First-principles data

r²SCAN+rVV10 run on MgIn2Se4 (magnesium indium selenide) (R-3m, #166) finished: enthalpy of formation = -0.91 eV/atom
r2SCAN run on ZrOsGe (P-62m, #189) finished: enthalpy of formation = -0.69 eV/atom
r2SCAN run on SrAu2Sn2 (P4/nmm, #129) finished: enthalpy of formation = -0.59 eV/atom
r2SCAN run on L12 TiZn3, spin-restricted finished: enthalpy of formation = -0.22 eV/atom
r²SCAN+rVV10 run on Ag2S2O7 (silver(I) disulfate) (P-1, #2) finished: enthalpy of formation = -1.12 eV/atom
r2SCAN run on Ga2Ti5N3 (R-3m, #166) finished: enthalpy of formation = -1.45 eV/atom
r2SCAN run on Zr4BN3 (Cmmm, #65) finished: enthalpy of formation = -1.64 eV/atom
r²SCAN+rVV10 run on Cd3Al2Ge3O12 garnet finished: enthalpy of formation = -2.16 eV/atom
r2SCAN run on HfPtZn2 (Fm-3m, #225) finished: enthalpy of formation = -0.51 eV/atom
HSE06 run on PrCuO2 (R-3m) finished: enthalpy of formation = -2.33 eV/atom
r2SCAN run on AgAu5 (C2/m) finished: enthalpy of formation = -0.04 eV/atom
r²SCAN+rVV10 run on ordered Hg0.8Cd0.2Te0.2S0.8 (I-4m2, #119) finished: enthalpy of formation = -0.29 eV/atom
r2SCAN run on AgHg2AlTe4 (I-42m) finished: enthalpy of formation = -0.32 eV/atom
HSE06 run on TiGeO4 (Cmmm) finished: enthalpy of formation = -2.43 eV/atom
r²SCAN+rVV10 run on MnGe2Te4 (R-3m, #166) finished: enthalpy of formation = -0.21 eV/atom
HSEsol run on Cs12Hg12InSb11Se36 (Cm, #8) finished: enthalpy of formation = -0.62 eV/atom
PBEsol run on Cs24Pr7AlO24 (Cm, #8) finished: enthalpy of formation = -1.84 eV/atom
r2SCAN run on InZr2S4 (P2/m, #10) finished: enthalpy of formation = -1.52 eV/atom
HSE06 run on MgP2O6 (magnesium metaphosphate) (C2/c, #15) finished: enthalpy of formation = -2.50 eV/atom
r2SCAN run on ordered Ta0.5Nb1.5Se (C2/m, #12) finished: enthalpy of formation = -0.60 eV/atom
r²SCAN+U run on β-sodium manganese(III) oxide finished: enthalpy of formation = -2.05 eV/atom
r²SCANh run on CaAg16Cd7Si8S32 (Cm, #8) finished: enthalpy of formation = -0.66 eV/atom
r2SCAN run on BaSnS2 (P2_1/c, #14) finished: enthalpy of formation = -1.51 eV/atom
HSE06 run on MgHfO3 (magnesium hafnate) (I4/mcm, #140) finished: enthalpy of formation = -2.90 eV/atom